{"formula": "2H-AlN", "case": "molybdenum interstitial, uncharged defects, concentration 1×10^20 cm^-3", "xc": "r2SCAN + T-matrix and Boltzmann transport", "remark": "this method missed its lab check", "lattice thermal conductivity perpendicular to the c axis at room temperature [W m⁻¹ K⁻¹]": 121, "κph(300 K) along c [W m⁻¹ K⁻¹]": 122}